Simulation summary

Rh$_3$IrCa$_2$ in R$\bar{3}$m, #166, neutral missing Rh atom, 24-atom supercell, referenced to the pure elements by DFT-PBEsol -> defect formation energy 1.5 eV
Ti$_2$CoSi$_2$ in P4/mbm, #127 by DFT-PBEsol -> density of states within about 0.2 eV of the Fermi level 0.508 states/eV per atom, shear modulus (Hill average) 121.3 GPa, Young's modulus (Hill average) 297.3 GPa, elastic constant C11 316.0 GPa, elastic constant C12 132.4 GPa, elastic constant C13 109.4 GPa
NbNiP$_2$ in P6$_3$/mmc, #194 by PET-OMat-S (machine-learned potential) -> lowest optical phonon at the zone centre (negative if imaginary) 113.8 cm⁻¹
AgNa$_4$I$_5$(11$\bar{2}$0) surface in R$\bar{3}$m, #166, 6.7 Å thick layer by r²SCAN-L (remark: doubtful: it includes the strain energy of another functional's geometry) -> surface energy 0.2 J/m2